Simulation summary

wurtzite AlN [P63mc], P on N's site next to a vacancy of N, in the lowest form on its migration path; HSE06 hybrid DFT (remark: a rival form or path lies close; not checked against measurements); trace of the relaxation volume tensor for q = +1, E_F at the VBM 13.6 Å3; charge-state +1 relaxation volume, Fermi level pinned to the conduction band edge 20.6 Å3
diamond-cubic Ge [Fd-3m], N on Ge's site next to interstitial H, in its lowest form at each charge; r2SCAN meta-GGA; V_rel (q = 0) -10.1 Å3; slope of the defect formation energy versus biaxial strain in the (001) plane (tensile positive) for charge state 0 59 meV/%; dE_f/dε for uniaxial stress ∥ [110] (ε > 0 in tension, q = 0, min. over orientations) -31 meV/%; dE_f/dε for uniaxial stress ∥ [110] (ε > 0 in tension, q = 0, max. over orientations) 89 meV/%
c-BAs, As-on-B antisite, lowest-energy structure taken separately for each charge; DD-r2SCAN (remark: not checked against measurements); V_rel (q = 0) 18.0 Å3; slope of the defect formation energy versus biaxial strain in the (001) plane (tensile positive) for charge state 0 -251 meV/%; formation energy change per unit tensile strain under [110] uniaxial stress, defect charge 0 -124 meV/%
rock salt ZrN [Fm-3m], pair made of a Zr vacancy defect and Ta incorporated on the Zr sublattice, at the lowest point of the migration energy curve; RPBE (remark: a rival form or path lies close; not checked against measurements); trace of the relaxation volume tensor -6.3 Å3